DFT results

Task: estimate the r2SCAN result for Ru/W(100) (bcc) with one Ru adatom per cell (161 Å² surface cell) (remark: the bare face reconstructs in this cell).
Answer: mean W-Ru bond length between added atoms and the substrate 2.63 Å